Simulation summary

## KZr4N5 (#166)
r2SCAN results
net magnetic moment: 0.0 μB/atom

## dipotassium peroxide (#64)
r2SCAN results
net magnetic moment: 0.0 μB/atom